Ta4Ru2NiAl9 (space group P4mm) | DFT (PBEsol) | calculated band gap 0.0 eV
ThSeF$_2$ (space group Pmmn), same cell size and shape as ThSF$_2$ | DFT (PBEsol) | calculated band gap 2.2 eV
Hg$_2$Cd$_2$SSe$_2$Te (space group Amm2) | DFT (PBEsol) | calculated band gap 0.0 eV
PbMg5Se4Te2 (space group P3m1) | DFT (PBEsol) | calculated band gap 1.4 eV